HSE gives the Zn(Cu) defect in Cu₂SrO₂ in I4₁/amd, No. 141 (site fraction 1/12) a ΔE_sub of 1.20 eV. r²SCAN predicts that the Br(O) defect in Sn₂OF₅ in C2/m, No. 12 (site fraction 1/4) has a ΔE_sub of 4.70 eV. LDA gives the Sb(Sn) defect in HgSnCs₂Br₆ in Fm3̄m, No. 225 (site fraction 1/4) (remark: doubtful: it includes the strain energy of another functional's geometry) a ΔE_sub of 0.62 eV. SevenNet-0 (machine-learned potential) predicts that the Mn(Ni) defect in NiFeSe₄ in C2/m, No. 12 (site fraction 1/6) (remark: doubtful: it includes the strain energy of another functional's geometry) has a ΔE_sub of -0.10 eV. MS0 predicts that the Al(Zn) defect in Zn₂HgCdTe₄ in Pmm2, No. 25 (site fraction 1/8) (remark: doubtful: it includes the strain energy of another functional's geometry) has a ΔE_sub of 0.51 eV. OFR2 gives the Si(Ga) defect (5-fold site) in Ga₃NiPt₄La₂ in C222, No. 21 (site fraction 1/9) (remark: doubtful: it includes the strain energy of another functional's geometry) a ΔE_sub of -0.54 eV. PET-OMat-S (machine-learned potential) predicts that the P(Te) defect (site 2 of 4) in Hg₃Cd₅Se₂Te₆ in Pmm2, No. 25 (site fraction 1/12) has a ΔE_sub of 1.16 eV. r2SCAN+SOC gives P substituting for S in AgHgSBr in Pmma (1 in 8) (remark: doubtful: it includes the strain energy of another functional's geometry) a ΔE_sub of 1.35 eV. r²SCAN gives the Hf(W) defect in scheelite-type WBaO₄ (site fraction 1/4) (remark: doubtful) a ΔE_sub of 2.90 eV. r²SCAN predicts that As substituting for Si in Pt3Si in C2/m (1 in 8) has a ΔE_sub of 1.81 eV. r2SCAN+D3(BJ) predicts that the Ge(Nb) defect in NbB₂ in P3̄m1, No. 164 (site fraction 1/18) has a ΔE_sub of 5.63 eV. SevenNet-0 (machine-learned potential) predicts that In substituting for Nb in L12 NbRu3 in Pm-3m (1 in 8) has a ΔE_sub of 1.31 eV. r²SCAN predicts that Cl substituting for O (4-fold site) in CaSc2MoO6 in R3 (1 in 24) (remark: doubtful: the cells may differ in a second way, such as a distortion that only some of them made, so their differences needn't come from the stated change) has a ΔE_sub of 2.66 eV. BEEF-vdW gives the Mn(Rh) defect in RhInF₆ in R3̄, No. 148 (site fraction 1/4) a ΔE_sub of -3.48 eV. GGA-PBEsol gives the Hf(Ca) defect (site 2 of 3) in AuCa₅Si₂ in Fmmm, No. 69 (site fraction 1/20) a ΔE_sub of 0.78 eV. r2SCAN+rVV10 gives the W(Bi) defect in BiLa₃O in R3̄m, No. 166 (site fraction 1/7) a ΔE_sub of 3.88 eV.